Simulation summary

## aluminum arsenide (AlAs), W_i
DD-RSH-CAM results
remark: a lower state may be missing; spin-orbit coupling matters here, and is left out; less sure for a partly filled d or f shell; a charge may not be stable; this method missed its lab check
transition level above valence band (+3/+2): 0.13 eV
transition level below conduction band (+3/+2): 2.10 eV

## c-BN, Va_N–H_i complex, lowest-energy structure taken separately for each charge
DD-r2SCAN results
remark: not checked against measurements
transition level above valence band (+1/0): 3.92 eV
pressure coefficient of the transition level's height above the valence band (+1/0): -4 meV/GPa
pressure coefficient of the transition level's depth below the conduction band (+1/0): 8 meV/GPa

## interstitial O in loosely packed, low-density amorphous InGaZnO4 (5.24 g/cm³), peroxide site, distances for charge 0: r(In–O_a) = 2.18, 2.21 Å, r(Ga–O_b) = 1.96 Å, r(In–O_b) = 2.22 Å
HSE06 (relaxed in HSE06) results
remark: a learned potential made the glass; not checked against measurements, and a related check on crystals missed; one site in one model
transition level above valence band (0/-2): 1.25 eV

## Mo_Zr defect in a free-standing 1T-ZrSe2 monolayer
r2SCAN+rVV10 results
remark: depends on the cell's size; such values missed their lab check
transition level above valence band (+1/0): -0.09 eV
transition level below conduction band (+1/0): 0.94 eV
transition level relative to the vacuum level (+1/0): -6.08 eV

## Y on Mo's site in free-standing monolayer 2H-MoSe2
hybrid DFT (HSE06) results
remark: such values missed their lab check
transition level above valence band (+1/0): -0.12 eV
transition level below conduction band (+1/0): 2.09 eV
transition level relative to the vacuum level (+1/0): -5.84 eV
transition level above valence band (0/-1): 0.93 eV
transition level below conduction band (0/-1): 1.05 eV
transition level relative to the vacuum level (0/-1): -4.79 eV

## YAG (Y3Al5O12) in Ia-3d, Zr_Y
hybrid DFT (HSE06) results
remark: less sure for a partly filled d or f shell; a charge may not be stable; the carriers may be the host's own; the host's gap may be too narrow; this method missed its lab check
transition level above valence band (0/-1): 6.25 eV
transition level below conduction band (0/-1): 0.05 eV

## rutile SnO2 in P42/mnm, interstitial C
r2SCAN with HSE06 band edges results
remark: a lower state may be missing; a charge may not be stable; an unsure finite-size correction; the host's gap may be too narrow
transition level above valence band (+4/+2): 2.27 eV
transition level below conduction band (+4/+2): 0.58 eV

## tantalum nitride (Ta3N5) in Cmcm, Zn_Ta, Wyckoff position 8f, coordinated by 6 N at 2.09 Å on average
G0W0@r2SCAN + r2SCAN relaxation energies results
remark: not converged with the cell's size; not checked against measurements
transition level above valence band (+1/0): 0.94 eV

## Si, Cd_Si, lowest-energy structure taken separately for each charge
DFT (r2SCAN) results
remark: the spin is unsure
transition level above valence band (0/-1): 0.32 eV
pressure coefficient of the transition level's height above the valence band (0/-1): -3 meV/GPa
pressure coefficient of the transition level's depth below the conduction band (0/-1): -15 meV/GPa
experiment: Si (Fd-3m): defect level above the valence band 0.55 eV (for Cd, acceptor)

## beta-Ga2O3, O_i, lowest-energy structure taken separately for each charge
DFT (r2SCAN) results
remark: not checked against measurements
transition level above valence band (0/-2): 2.32 eV
pressure coefficient of the transition level's height above the valence band (0/-2): 3 meV/GPa
pressure coefficient of the transition level's depth below the conduction band (0/-2): 42 meV/GPa

## Re on W's site beside O on Se's site in free-standing monolayer 2H-WSe2
r2SCAN+rVV10 results
remark: such values missed their lab check
transition level above valence band (+1/0): 0.90 eV
transition level below conduction band (+1/0): 0.80 eV
transition level relative to the vacuum level (+1/0): -4.44 eV
transition level above valence band (0/-1): 1.78 eV
transition level below conduction band (0/-1): -0.08 eV
transition level relative to the vacuum level (0/-1): -3.56 eV

## ordered Hf0.5Zr0.5O2 in Pc, Pt_Hf, net spin moment: 0 μB for charge -2, 1 μB for charge -3, metastable defect configuration for charge -2
hybrid DFT (HSE06) results
remark: it has rearranged away from the named sites; one charge is never the lowest (negative U)
transition level above valence band (-2/-3): 4.14 eV
transition level below conduction band (-2/-3): 1.48 eV

## aluminum nitride (AlN), Ir_Al
hybrid DFT (HSE06) results
remark: spin-orbit coupling matters here, and is left out; less sure for a partly filled d or f shell; the host's gap may be too narrow
transition level above valence band (-1/-2): 4.31 eV
transition level below conduction band (-1/-2): 1.28 eV
transition level above valence band (-2/-3): 5.06 eV
transition level below conduction band (-2/-3): 0.54 eV

## MgO in Fm-3m, Ni on Mg's site
hybrid DFT (HSE06) results
remark: less sure for a partly filled d or f shell; the host's gap may be too narrow; this method missed its lab check
transition level above valence band (+2/+1): 0.57 eV
transition level below conduction band (+2/+1): 5.96 eV
transition level above valence band (+1/0): 1.00 eV
transition level below conduction band (+1/0): 5.53 eV
transition level above valence band (0/-1): 5.49 eV
transition level below conduction band (0/-1): 1.05 eV

## gallium nitride (GaN), Ga_N, total magnetic moment 2 μB for q = +2 and 3 μB for q = +1
DD-r2SCAN results
transition level above valence band (+2/+1): 1.32 eV
transition level below conduction band (+2/+1): 2.37 eV

## ordered InAs0.25P0.75 in P-43m, Mo_i, ordered alloy
hybrid DFT (HSE06) results
remark: a lower state may be missing; less sure for a partly filled d or f shell; a charge may not be stable; this method missed its lab check
transition level above valence band (+4/+3): 0.01 eV
transition level below conduction band (+4/+3): 1.14 eV
transition level above valence band (+3/+2): 0.27 eV
transition level below conduction band (+3/+2): 0.87 eV
transition level above valence band (+2/+1): 0.78 eV
transition level below conduction band (+2/+1): 0.36 eV